Simulation summary

*Nb(CO)4 → *Nb(CO)3 + *CO on the Si-terminated (10-12) facet of NbSi2 by optB88-vdW//rev-vdW-DF2 (remark: this method puts whole depositions too far uphill; the surface itself rearranges) → reaction energy (each species adsorbed separately) -0.33 eV
TiN (Fm-3m, cubic), in shear on (001) along [110], other stresses relaxed by GGA-PBEsol (remark: the same calculation in r2SCAN missed its lab check) → ideal shear strength (first peak of the true stress) 36.3 GPa
reaction Rh(acac)(cod)* → Rh(CH3C(O)CHC(CH2)O)(cod)* + H* on Rh(111) precovered with 3.8 NH per nm², 1.57 nm² cell, acac: acetylacetonate, cod: 1,5-cyclooctadiene by r²SCAN+rVV10//rev-vdW-DF2 (remark: the same calculation in rev-vdW-DF2 missed its lab check on clean surfaces' barriers; the barrier may be too high, as the path starts above the reactants' lowest state; the slab's lower magnetic state isn't used) → activation barrier from the adsorbed reactant 0.67 eV, energy of the transition state less that on the clean surface, both relative to the gas 1.07 eV
amorphous ZrO2, reaction Zr-O + H2O → Zr-OH + H-O of one molecule with one Zr-O bond, at one 2.05 Å bond picked as typical, with the attacked Zr bonded to 6 O, and the leaving O to 3 Zr at angles of 99° and 125° to the bond, at the transition state by r²SCAN+rVV10 (remark: a learned potential made the glass; other bonds change too; the attacked bond doesn't fully break) → imaginary wavenumber with the rest of the glass held still 340 cm-1, distance from the attacked Zr to the leaving O 2.09 Å, distance from the attacked Zr to the molecule's O 2.86 Å, distance from the molecule's O to the transferred H 1.23 Å, distance from the leaving O to the transferred H 1.19 Å
the reaction RuCp(CO)* → Ru(CO)* + (Cp)* on Ru(10-15) by RPBE//rev-vdW-DF2 → activation barrier from the adsorbed reactant 0.93 eV
O vacancy near an interface of the HfO2/SiO2/Si(001) stack, 1.6 Å into the amorphous HfO2 from interface 2, the first interface of SiO2 with HfO2, at a site bonded to 3 Hf by HSE (remark: one site in one model; one charge is only metastable; the glass itself may hold the carrier; the defect moves or rebonds away from this site; this method missed its lab check) → transition level above valence band of Si (0/-1) 2.06 eV, transition level below conduction band of Si (0/-1) -0.94 eV, transition level above valence band of amorphous SiO2 (0/-1) 5.57 eV, transition level below conduction band of amorphous SiO2 (0/-1) 1.91 eV, transition level above valence band of amorphous HfO2 (0/-1) 5.25 eV, transition level below conduction band of amorphous HfO2 (0/-1) 0.30 eV
F on O's site in amorphous In-Ga-Zn oxide (In:Ga:Zn = 5:1:3), mean over sites, Fermi level at the conduction band minimum, against ½F2 and ½O2 by HSE06 (relaxed in HSE06) (remark: a learned potential made the glass; not checked against measurements; some sites trap no further electrons; some of its traps are shallow in r2SCAN, and may ionise in a larger cell) → formation energy (charge -1) 0.84 eV
AlRh (Pm-3m, cubic), anti-site disordering, long-range order parameter 0.91, where 1 is ordered and 0 random, atoms at rest, averaged over directions by PBEsol + Kubo-Greenwood (remark: not checked against measurements) → residual resistivity 159 μΩ cm
amorphous InGaZnO_x (In/Ga/Zn molar ratio 5/1/6), Zn atom (bonded to 4 O at 1.86 to 2.19 Å), defect-free, quenched sample 1 by r²SCAN (remark: such values missed their lab check; a learned potential made the glass) → quadrupole coupling C_Q of ⁶⁷Zn 36.7 MHz, field-gradient asymmetry η 0.49
gas-phase dissociative electron attachment e⁻ + SiMe3(NCO) → SiMe2(NCO) + CH3⁻ by B2GP-PLYP-D3(BJ)//ωB97X-D3(BJ) (remark: not checked against measurements) → thermochemical threshold energy at 0 K 3.94 eV
zinc-blende AlAs (F-43m, cubic), nickel interstitial, neutral by PBEsol (partly with r²SCAN force constants) + T-matrix (remark: not checked against measurements; rough, as an atom is too loosely held to be harmonic) → resonant phonon-scattering frequency 1.5 THz
4H-SiC, iron at the silicon position, 4H polytype, hexagonal (h) Si site, charge -1, 5 unpaired electrons by GGA-PBEsol → distance from Fe to C (the 4 nearest C) 1.98 Å, stretching force constant between Fe and C (the 4 nearest C) 8.5 eV/Å²
a-In-Ga-O (cation ratio In:Ga = 1:5), H atom (of a hydroxyl; nearest O at 0.997 and 1.67 Å; its O has Ga at 1.90 Å (which has 4 O), Ga at 1.93 Å (5 O)) at an O vacancy holding two H (charge +2; as one H on metal and a hydroxyl; the missing O was bonded to 1 In and 3 Ga; nearest metals Ga at 1.9 Å, Ga at 2.2 Å, Ga at 2.3 Å, In at 2.5 Å and Ga at 3.6 Å) by r²SCAN (remark: such values missed their lab check, which had only other elements; a learned potential made the glass) → quadrupole coupling C_Q of ²H 0.198 MHz, field-gradient asymmetry η 0.09
zinc-blende GaAs (F-43m), Cd on Ga's site, charge -1, no free-carrier scattering by PBEsol (partly with r²SCAN force constants) + T-matrix and Boltzmann transport (remark: the same calculation in r2SCAN missed its lab check on dopants that give free carriers; the defect's scattering is probably a little low) → lattice thermal conductivity at 300 K (1e17 defects/cm³) 35.9 W/(m K), lattice thermal conductivity at 300 K (1e18 defects/cm³) 35.4 W/(m K), lattice thermal conductivity at 300 K (1e19 defects/cm³) 32.4 W/(m K), lattice thermal conductivity at 300 K (1e20 defects/cm³) 23.6 W/(m K), lattice thermal conductivity at 300 K (1e21 defects/cm³) 12.8 W/(m K)
a-SiO2 (4.1 OH/nm²), Si2Cl6 adsorbed on a full inhibitor layer of (dimethylamino)trimethylsilane (bound by SiMe3(NMe2) + H* → SiC3H9* + C2H7N; 2.8 per nm²), less one molecule per cell,, 1.45 nm² cell, gas at 10 Pa by transition-state theory on rev-vdW-DF2//r²SCAN+rVV10 (remark: not checked against measurements; one patch of a glass that a learned potential made; the slab has a lower form; with estimated vibrations) → log10 of the equilibrium fractional coverage by the intact molecule, ignoring reactions (400 °C) -10.1
a-In-Zn-O (cation ratio In:Zn = 1:5), O atom (bonded to 4 Zn; 3.04 Å from the defect) at interstitial H (charge -1; as H on metal; nearest metals Zn at 1.7 Å, Zn at 1.9 Å, In at 2.5 Å, Zn at 2.6 Å and Zn at 2.7 Å) by r²SCAN (remark: not checked against measurements; a learned potential made the glass; usually not the lowest form at this charge; without the cell's charged background, about 0.2 eV higher per unit of positive charge; with the core hole its sign may differ) → initial-state O 1s binding-energy shift (relative to its element's mean in the defect-free film) 0.22 eV, initial-state O 1s binding-energy shift (relative to the same atom without the defect) -0.02 eV
carbon at the [1-10] tilt Σ11 (113) symmetric coincidence-site-lattice grain boundary in FCC Ir, one solute atom per 0.86 nm² by GGA-PBEsol (remark: the same calculation in r2SCAN missed its lab check) → segregation energy from an interstitial site in bulk Ir (negative if bound) (most stable site) -0.56 eV
tetragonal (P42/nmc) HfO2 doped with V on 12.5% of the cation sites and charge-compensating vacancies on 3.12% of the cation sites, stress-free, one quasi-random Hf27V4O64 cell by DFT-LDA (remark: not checked against measurements; the tetragonal cell is distorted, and is tetragonal only on average) → mean optical permittivity 5.48
bixbyite In2O3 (Ia-3), vacancy of O, charge 0, atom: In with 5 O at 2.12 to 2.24 Å, 2.1 Å from the defect by r²SCAN ΔSCF (remark: such values missed their lab check, which had only other elements; this charge is never the stable one in HSE06; less sure, as charge may have moved towards the hole) → core-level In 3d binding-energy shift (relative to the same site in the perfect crystal) -0.32 eV, core-level In 3d binding-energy shift (relative to the mean over In's sites in the perfect crystal) -0.30 eV, final-state (screening) part of the In 3d shift (relative to the same site in the perfect crystal) -0.72 eV
gas-phase dissociative ionization e⁻ + Al(C5Me5)Me → AlMe⁺ + C5Me5 + 2 e⁻ by B2GP-PLYP-D3(BJ)//ωB97X-D3(BJ) (remark: not checked against measurements) → thermochemical threshold energy at 0 K 9.60 eV
wurtzite Al0.83Sc0.17N with In on 12.5% of the cation sites, stress-free, one quasi-random Al34Sc8In6N48 cell, uniform polarization reversal through the layered hexagonal structure by HSE06 on r²SCAN+rVV10 geometries (remark: not checked against measurements) → switching barrier 195.2 meV per formula unit
reaction MoSCl2(g) + e⁻ → MoCl2⁺(g) + S(g) + 2e⁻ by B2GP-PLYP-D3(BJ)//ωB97X-D3(BJ) (remark: not checked against measurements; spin-contaminated) → thermochemical threshold energy at 0 K 13.32 eV
ZrCp(NMe2)3 adsorbed on bare Ti(0001), coverage 0.84 per nm², intact by r²SCAN+rVV10 (remark: the slab's magnetism is unchecked; the slab's magnetism is probably much exaggerated; at best metastable, as a reacted form is lower in r2SCAN+rVV10) → shortest bond from adsorbate C to surface Ti 2.08 Å, largest change in C-C bond length on adsorption 0.135 Å, largest change in Zr-C bond length on adsorption 0.096 Å, largest change in C-H bond length on adsorption 0.027 Å
Pca2₁ Hf0.75Zr0.25O2 with 3.12% Sr on cation sites, compensated by vacancies on 1.56% of O sites, stress-free, one quasi-random Hf23Zr8SrO63 cell by GGA-PBEsol (remark: not checked against measurements) → mean optical permittivity 5.17